Simulation summary

According to DD-RSH-CAM, Er on Hf's site in HfZrO4 [Cmmm] has an Er off-site displacement, q = +1 of 0.12 Å.